First-principles data

amorphous SiO2 with 4.1 OH per 100 Å² of surface, reaction O-[C4H12NSi]* + AlMe2(OiPr) → O-AlMe(OiPr)* + [C4H12NSi]Me (AlMe2(OiPr) = isopropoxodimethylaluminium) at a full inhibitor layer of bis(dimethylamino)dimethylsilane (bound by SiMe2(NMe2)2 + H* → SiC4H12N* + C2H7N; 2.1 per nm²), at a gas pressure of 10 Pa, in a 1.45 nm² simulation cell
functional: transition-state theory on ωB97M-V//r²SCAN+rVV10
remark: not checked against measurements; one patch of a glass that a learned potential made; the slab has a lower form; with estimated vibrations
common logarithm of the forward reaction rate coefficient (per second, from the adsorbed state) at 250 °C: -6.9